{"formula": "second transition state in the aqueous oxidation of the Si-H bond of Si(SiH3)2(OH)-H (a cluster model of silicon) by H2O2 with HF", "case": "3 further explicit waters, etchant at 1 mol/L, its parts already together, multistep oxidation; at this point: H-O forms, Si-H breaks, O-O breaks and 3 H transfers", "xc": "B3LYP-D4/C-PCM", "Si–H distance to the leaving group [Å]": 1.601, "magnitude of the imaginary wavenumber [cm-1]": 685}
{"formula": "the gas-phase ligand exchange SiH2(CH3)2 + SiH4 → SiH3CH3 + SiH3CH3", "xc": "ωB97X-D3(BJ)", "interatomic distance R(Si-H) of the newly created bond in the product [Å]": 1.49, "Si-H Mayer BO (bond formed, product)": 0.95, "interatomic distance R(Si-C) of the newly created bond in the product [Å]": 1.87, "Si-C Mayer BO (bond formed, product)": 1.10, "Hirshfeld charge of the silicon atom in the product [e]": 0.31}
{"formula": "the product complex of the gas-phase ligand exchange SiH(N(CH3)2)3 + Zn(C2H5)2 → Si(CH2CH3)(N(CH3)2)3 + ZnH(C2H5)", "case": "singlet", "xc": "ωB97X-D3(BJ)", "distance between the Si and H atoms whose bond is broken in the reaction [Å]": 3.28, "MBO(Si–H) for the bond broken during the reaction": 0.02, "distance between the Zn and C atoms whose bond is broken in the reaction [Å]": 3.81, "MBO(Zn–C) for the bond broken during the reaction": 0.00, "r_Si–C (bond formed during the reaction) [Å]": 1.87, "silicon-carbon bond order from Mayer analysis for the bond that the reaction forms": 1.18}
{"formula": "transition state in the aqueous cleavage of the Si-H bond of SiH3-H by HF with H3O⁺", "case": "3 further explicit waters, etchant at 1 mol/L, its parts already together, direct path with no adduct; at this point: Si-F forms, Si-H breaks and 3 H transfers", "xc": "B3LYP-D4/C-PCM", "Si–H distance to the leaving group [Å]": 1.655, "magnitude of the imaginary wavenumber [cm-1]": 247, "r(Si–F, forming) [Å]": 1.800, "∠(forming bond, bond to LG) [°]": 179}
{"formula": "second transition state in the aqueous oxidation of the Si-H bond of SiF3-H by ClO⁻", "case": "3 further explicit waters, etchant at 1 mol/L, multistep oxidation; at this point: Si-O forms", "xc": "B3LYP-D4/C-PCM", "Si–H distance to the leaving group [Å]": 1.480, "magnitude of the imaginary wavenumber [cm-1]": 53, "r(Si–O, forming) [Å]": 2.813, "∠(forming bond, bond to LG) [°]": 73}
{"formula": "transition state of the gas-phase protolysis SiH2(N(CH3)2)(NH2) + NH3 → SiH(N(CH3)2)(NH2)2 + H2", "case": "along the singlet reaction coordinate", "xc": "ωB97X-D3(BJ)", "Si-H distance (breaking bond) [Å]": 1.89, "MBO(Si–H) for the breaking bond": 0.42, "H-N distance (breaking bond) [Å]": 1.24, "MBO(H–N) for the breaking bond": 0.44, "length of the developing silicon–nitrogen bond [Å]": 1.87, "Si–N Mayer bond order (forming bond)": 0.73}
{"formula": "SiHBr3 + AlH3 → SiH2Br2 + AlH2Br (gas-phase ligand exchange)", "xc": "ωB97X-D3(BJ)", "r_Si–H (new bond in product 1) [Å]": 1.47, "Mayer bond index for the Si-H bond formed in the first product": 0.95, "Hirshfeld charge of Si in the first product [e]": 0.30, "new Al–Br bond length in the second product [Å]": 2.25, "MBO of the newly formed Al–Br bond in product 2": 1.18, "Al Hirshfeld charge (product 2) [e]": 0.49}
{"formula": "the first transition state in the aqueous oxidation of the Si-H bond of SiH(SiH3)2-H (a cluster model of silicon) by HO2⁻", "case": "4 further explicit waters, etchant at 1 mol/L, multistep oxidation; at this point: Si-O forms", "xc": "B3LYP-D4/C-PCM", "Si–H distance to the leaving group [Å]": 1.486, "magnitude of the imaginary wavenumber [cm-1]": 73, "r(Si–O, forming) [Å]": 2.261, "∠(forming bond, bond to LG) [°]": 81}
{"formula": "intermediate in the aqueous cleavage of the Si-H bond of SiH2(OH)-H by water", "case": "3 further explicit waters, in pure water, associative path; at this point: adduct", "xc": "B3LYP-D4/C-PCM", "Si–H distance to the leaving group [Å]": 1.499}
{"formula": "the gas-phase oxidative addition Ir(Me-amd)(CO)2 + SiH2Cl2 → IrH(Me-amd)(SiHCl2)(CO)2", "case": "Me-amd: N,N'-dimethylacetamidinate", "xc": "ωB97X-D3(BJ)", "interatomic distance of the former Si–H bond in the product [Å]": 2.61, "Mayer bond index for the cleaved Si-H bond in the product": 0.09, "interatomic distance R(Ir-Si) of the newly created bond in the product [Å]": 2.35, "Ir-Si Mayer BO (bond formed, product)": 0.86, "interatomic distance R(Ir-H) of the newly created bond in the product [Å]": 1.60, "Ir-H Mayer BO (bond formed, product)": 0.82}
{"formula": "product complex of the gas-phase ligand exchange SiH3N(CH3)2 + Ga(CH3)3 → SiH2(CH3)(N(CH3)2) + GaH(CH3)2", "case": "multiplicity: singlet", "xc": "ωB97X-D3(BJ)", "distance between the Si and H atoms whose bond is broken in the reaction [Å]": 2.98, "MBO(Si–H) for the bond broken during the reaction": 0.03, "distance between the Ga and C atoms whose bond is broken in the reaction [Å]": 3.58, "MBO(Ga–C) for the bond broken during the reaction": 0.00, "r_Si–C (bond formed during the reaction) [Å]": 1.85, "silicon-carbon bond order from Mayer analysis for the bond that the reaction forms": 1.15}
{"formula": "second transition state in the aqueous cleavage of the Si-H bond of SiH(NH2)2-H (a cluster model of hydrogen-rich nitride or polysilazane) by OH⁻", "case": "3 further explicit waters, etchant at 1 mol/L, associative path; at this point: Si-H breaks", "xc": "B3LYP-D4/C-PCM", "Si–H distance to the leaving group [Å]": 2.396, "magnitude of the imaginary wavenumber [cm-1]": 341}